Calculations on a surface O atom (bonded to Si, and to Ga of the adsorbate; 0.9 Å below the adsorbate-free surface's top heavy atom) beside reacted GaMe3 (split into C2H6Ga (on O) and CH3 (on Si)) on dehydrated a-SiO2 surface carrying free OH groups (1.4 per nm²) alongside strained, exposed Si atoms (adsorbate coverage of 0.69 per nm²) with PBEsol ΔSCF on r2SCAN+rVV10 geometries (remark: its lab check passed, but had no case like this; one small patch, and a learned potential made the glass; the surface is metastable, as it has a lower form; other products may be lower) yield an O 1s core-electron binding energy (CEBE) from the adsorbate-free substrate's vacuum level on a scale anchored to one measured line of 536.70 eV and an O 1s CLS relative to the substrate component of -1.47 eV.
Calculations on a surface O atom (bonded to 2 Al, and to B of the adsorbate; accepting an H bond from O; 0.1 Å above the adsorbate-free surface's top heavy atom) beside the adsorbed product of the step O-H* + B2H6 → O-B2H5* + H2 on α-Al2O3 (0001) (hydroxylated, bridging OH: 15.3 nm⁻²) (adsorbate coverage of 0.73 per nm²) with PBEsol ΔSCF on r2SCAN+rVV10 geometries (remark: its lab check passed, but had no case like this; the product may have lower forms) yield an O 1s core-electron binding energy (CEBE) from the adsorbate-free substrate's vacuum level on a scale anchored to one measured line of 535.67 eV and an O 1s CLS relative to the substrate component of 1.33 eV.
With PBEsol ΔSCF on r2SCAN+rVV10 geometries, we obtain for a surface O atom (bonded to Ga, Zn and In, and to In of the adsorbate; 1.8 Å below the adsorbate-free surface's top heavy atom) beside intact adsorbed InCl3 on pristine am-InGaZnO4 surface (adsorbate coverage of 0.86 per nm²) (remark: its lab check passed, but had no case like this; one small patch, and a learned potential made the glass) an O 1s core-electron binding energy (CEBE) from the adsorbate-free substrate's vacuum level on a scale anchored to one measured line of 536.55 eV and an O 1s CLS relative to the substrate component of 0.46 eV.
With PBEsol ΔSCF on r2SCAN+rVV10 geometries, we obtain for an O atom (bonded to H and C; accepting an H bond from N, donating an H bond to O) of intact adsorbed hexafluoroacetylacetone (enol) on β-Si3N4(0001) (6.0 NH2/nm², 6.0 NH/nm²) (adsorbate coverage of 0.67 per nm²) (remark: its lab check passed, but had no case like this; at best metastable, as a reacted form is lower) an O 1s core-electron binding energy (CEBE) from the adsorbate-free substrate's vacuum level on a scale anchored to one measured line of 536.01 eV.
With PBEsol ΔSCF on r2SCAN+rVV10 geometries, we obtain for a surface O atom (bonded to 2 Hf, and to Mo of the adsorbate; level with the adsorbate-free surface's top heavy atom) beside intact adsorbed MoO2Cl2 on clean monoclinic HfO2(001) slab (adsorbate coverage of 0.95 per nm²) (remark: its lab check passed, but had no case like this; the surface is metastable, as it has a lower form; partly dissociated, with a bond stretched by over 18%; at best metastable, as a reacted form is lower; a bond of the surface opens) an O 1s core-electron binding energy (CEBE) from the adsorbate-free substrate's vacuum level on a scale anchored to one measured line of 535.54 eV and an O 1s CLS relative to the substrate component of -0.64 eV.
Calculations on an O atom (bonded to C, and to Cu of the surface) of intact adsorbed benzaldehyde on clean Cu(111) (adsorbate coverage of 1.14 per nm²) with r2SCAN ΔSCF on r2SCAN+rVV10 geometries (remark: its lab check passed, but had no case like this) yield an EB(O 1s) (EF = 0, calibrated to one experimental line) of 530.29 eV.
Calculations on a surface O atom (bonded to Si, and to Hf of the adsorbate; level with the adsorbate-free surface's top heavy atom) beside the adsorbed product of the step O-H* + Hf(NMe2)4 → O-Hf(NMe2)3* + HNMe2 on (0001)-oriented 4H-SiC with a single OH attached to every outermost silicon atom (adsorbate coverage of 1.02 per nm²) with HSE06 ΔSCF on r2SCAN+rVV10 geometries (remark: its lab check passed, but had no case like this; an idealized termination; the product may have lower forms) yield an O 1s core-electron binding energy (CEBE) from the adsorbate-free substrate's vacuum level on a scale anchored to one measured line of 534.83 eV.
With RPBE ΔSCF on r2SCAN+rVV10 geometries, we obtain for an O atom (bonded to C, and to Ru of the surface; one of 3 alike) of intact adsorbed tricarbonyl(2,3-dimethylbutadiene)ruthenium on clean Ru(0001) (adsorbate coverage of 0.99 per nm²) (remark: its lab check passed, but had no case like this; at best metastable, as a reacted form is lower) an EB(O 1s) (EF = 0, calibrated to one experimental line) of 530.90 eV.
With HSE06 ΔSCF on r2SCAN+rVV10 geometries, we obtain for an O atom (bonded to C, and to Si of the surface; O-C 1.31 Å, O-surface Si 1.83 Å) of intact adsorbed W(CO)6 on bare Si(100), with buckled dimers (p(2×2)) (coverage 0.85 per nm²) (remark: its lab check passed, but had no case like this; at best metastable, as a reacted form is lower; less sure, as electrons probably drifted into a level that the hole pulls down) an O 1s core-electron binding energy (CEBE) from the adsorbate-free substrate's vacuum level on a scale anchored to one measured line of 537.23 eV.